Computed values

compound  symmetry  functional  magnetic moment [μB per atom]
MgFeInS4  Imma  r²SCAN  0.0